Simulation summary

monoclinic HfO₂, N_O–N_O complex, charge -1, spin 1/2, on the O site with 4 Hf at a mean 2.20 Å and the O site with 4 Hf at a mean 2.20 Å, about Ci symmetry, nucleus: Hf with 6 O at 2.04 to 2.26 Å and 1 N at 2.17 Å, 2.17 Å from the atom with the most spin, mean of 2 alike | PBEsol on HSE06 geometries (remark: this charge is never the stable one) | site spin magnetisation (Voronoi-cell integration) 0.011 electrons
N_O in low-density a-InGaZnO₄ (5.24 g/cm³), at an O site originally bonded to Ga at 1.86 Å, Ga at 1.88 Å, Zn at 2.04 Å | r²SCAN (remark: a learned potential made the glass; not checked against measurements, and a related check on crystals missed; a single hole may be bound too weakly; one site in one model) | (0/+) CTL below the CBM 1.19 eV | (-/0) CTL below the CBM 0.34 eV | (0/+) CTL above the VBM 0.37 eV | (-/0) CTL above the VBM 1.22 eV